* KMo2Cl4F3 (C2): r2SCAN spin polarisation of the current along its most favourable direction 0.0 %, maximum altermagnetic spin splitting 0.00 eV, mean altermagnetic band splitting 0.000 eV, energy by which the lowest altermagnetic ordering is favored over its best non-AM competitor -0.3 meV per magnetic atom
* AgBi2F12 (P-1): r²SCAN+rVV10 spin polarisation of the current along its most favourable direction 0.0 %, maximum altermagnetic spin splitting 0.00 eV, mean altermagnetic band splitting 0.000 eV
* Cs2Bi2MnS5 (Pnma): r²SCAN+rVV10 spin polarisation of the current along its most favourable direction 0.0 %, maximum altermagnetic spin splitting 0.00 eV, mean altermagnetic band splitting 0.000 eV, energy by which the lowest altermagnetic ordering is favored over its best non-AM competitor -56.8 meV per magnetic atom
* CoMnPN3 (Cc, no. 9): r²SCAN+rVV10 spin polarisation of the current along its most favourable direction 0.0 %, maximum altermagnetic spin splitting 0.00 eV, mean altermagnetic band splitting 0.000 eV, energy by which the lowest altermagnetic ordering is favored over its best non-AM competitor -50.5 meV per magnetic atom
* V2OS2 (I4/mmm): r2SCAN spin polarisation of the current along its most favourable direction 0.0 %, maximum altermagnetic spin splitting 0.00 eV, mean altermagnetic band splitting 0.000 eV, energy by which the lowest altermagnetic ordering is favored over its best non-AM competitor -1.2 meV per magnetic atom
* cubic spinel LiRh2O4: r2SCAN spin polarisation of the current along its most favourable direction 0.0 %, maximum altermagnetic spin splitting 0.00 eV, mean altermagnetic band splitting 0.000 eV
* Sr2Fe3O3S2 (Pbam, no. 55): r2SCAN spin polarisation of the current along its most favourable direction 0.0 %, maximum altermagnetic spin splitting 0.00 eV, mean altermagnetic band splitting 0.000 eV, energy by which the lowest altermagnetic ordering is favored over its best non-AM competitor -49.5 meV per magnetic atom
* K2NaMoF6 (Fm-3m, no. 225): r2SCAN spin polarisation of the current along its most favourable direction 0.0 %, maximum altermagnetic spin splitting 0.00 eV, mean altermagnetic band splitting 0.000 eV
* Fe(SO4)F (iron fluorosulfate) (C2/c, no. 15): r2SCAN spin polarisation of the current along its most favourable direction 0.0 %, maximum altermagnetic spin splitting 0.00 eV, mean altermagnetic band splitting 0.000 eV, energy by which the lowest altermagnetic ordering is favored over its best non-AM competitor -3.0 meV per magnetic atom
* Li2RuF6 (P4_2/mnm, no. 136): r2SCAN spin polarisation of the current along its most favourable direction 0.0 %, maximum altermagnetic spin splitting 0.00 eV, mean altermagnetic band splitting 0.000 eV, energy by which the lowest altermagnetic ordering is favored over its best non-AM competitor -0.7 meV per magnetic atom
* BaRuCl6 (R-3m, no. 166): r²SCAN+rVV10 spin polarisation of the current along its most favourable direction 0.0 %, maximum altermagnetic spin splitting 0.00 eV, mean altermagnetic band splitting 0.000 eV
* Li2MnOSe (P4/mbm): r2SCAN spin polarisation of the current along its most favourable direction 0.0 %, maximum altermagnetic spin splitting 0.00 eV, mean altermagnetic band splitting 0.000 eV, energy by which the lowest altermagnetic ordering is favored over its best non-AM competitor -98.2 meV per magnetic atom
* LiNiO2 (lithium nickelate) (C2/c, no. 15): r2SCAN spin polarisation of the current along its most favourable direction 0.0 %, maximum altermagnetic spin splitting 0.00 eV, mean altermagnetic band splitting 0.000 eV, energy by which the lowest altermagnetic ordering is favored over its best non-AM competitor -3.3 meV per magnetic atom
* La2MnCrO6 (P-1, no. 2): r2SCAN spin polarisation of the current along its most favourable direction 0.0 %, maximum altermagnetic spin splitting 0.00 eV, mean altermagnetic band splitting 0.000 eV, energy by which the lowest altermagnetic ordering is favored over its best non-AM competitor -0.3 meV per magnetic atom
* KCrF3 (potassium chromium trifluoride) (I4/mcm, no. 140): r²SCAN+U spin polarisation of the current along its most favourable direction 0.0 %, maximum altermagnetic spin splitting 0.00 eV, mean altermagnetic band splitting 0.000 eV, energy by which the lowest altermagnetic ordering is favored over its best non-AM competitor -38.0 meV per magnetic atom
* TlCuF3 (I4/mcm, no. 140): r²SCAN+rVV10 spin polarisation of the current along its most favourable direction 0.0 %, maximum altermagnetic spin splitting 0.00 eV, mean altermagnetic band splitting 0.000 eV, energy by which the lowest altermagnetic ordering is favored over its best non-AM competitor -22.1 meV per magnetic atom